DFT results

crystal & symmetry & method & remark & result \\
\hline
sodium gallium oxide NaGaO$_{2}$ & R-3m, no. 166 & DFT (PBEsol) & - & computed bandgap energy 1.2 eV \\
lanthanum molybdenum nitride LaMoN$_{2}$ & P4/mmm, no. 123 & hybrid DFT (HSE06) & doubtful: it includes the strain energy of another functional's geometry & E$_{f}$ -1.0 eV/atom \\
B20 RhSi & - & DFT (PBEsol) & - & compression modulus 248 GPa \\
scandium cobalt carbide ScCoC$_{2}$ & Amm2, no. 38 & hybrid DFT (HSE06) & - & compression modulus 197 GPa \\
potassium sulfide KS & P-6m2, no. 187 & DFT (PBEsol) & - & computed lowest direct bandgap 1.815 eV \\
Ti$_{4}$Y$_{4}$Si$_{3}$Ge & I4mm, no. 107 & vdW-DF3-opt1 & - & DOS within ~0.4 eV of E$_{F}$ 1.092 states/eV per atom; mixing energy relative to YTiGe and YTiSi in the P4/nmm structure -0.199 meV per atom \\
NiCu2 & Cmcm & PET-OMat-S (machine-learned potential) & - & E$_{f}$ 0.0 eV/atom \\
HfZr2SiO8 & I-42m & SevenNet-0 (machine-learned potential) & - & elastic modulus C$_{44}$ 16.42 GPa; maximum zone-centre vibrational frequency of the computational cell 788.3 1/cm; mixing energy relative to Zr$_{3}$SiO$_{8}$ and Hf$_{3}$SiO$_{8}$ in the I-42m structure 0.602 meV per atom; Poisson's ratio (Voigt–Reuss–Hill average) 0.415 \\